Calculated properties

Formula; Symmetry; Functional; Volume [Å³/atom]
ordered Cd0.5Zn0.5In2O4; F-43m, #216; SevenNet-l3i5 (machine-learned potential); 14